DFT results

YCo₂Si (#62); r2SCAN meta-GGA; compression modulus 116 GPa
Ba₂Sc₂O₅ (#46); r2SCAN meta-GGA; compression modulus 108 GPa
pyrite-type PtSb2 (Pa-3); r²SCAN+rVV10; compression modulus 123 GPa
olivine-type magnesium thioaluminate; r2SCAN meta-GGA; compression modulus 71 GPa
AgAsSe (#62); r2SCAN meta-GGA; compression modulus 49 GPa
La₂Al₇ (#164); r2SCAN meta-GGA; compression modulus 73 GPa
Cu3MgV4O14 (P1); r²SCAN+U+rVV10; compression modulus 65 GPa
Sn2TeSe (R-3m); r2SCAN meta-GGA; compression modulus 48 GPa
Hg3In2Se6 (R3); r²SCAN+rVV10; compression modulus 34 GPa
MoGe₂ (molybdenum digermanide) (#62); r2SCAN meta-GGA; compression modulus 172 GPa
wurtzite magnesium telluride (#186); r²SCAN+rVV10; compression modulus 38 GPa
CaNi₃Ga₂ (#194); r2SCAN meta-GGA; compression modulus 89 GPa
BaAl₄ (#139); DFT (PBEsol); compression modulus 55 GPa
half-Heusler ScNiBi (#216); r2SCAN meta-GGA; compression modulus 99 GPa
Tl₂HgSiSe₄ (#121); r2SCAN meta-GGA; compression modulus 29 GPa
CaCoF₅ (#15); r²SCAN+U; compression modulus 79 GPa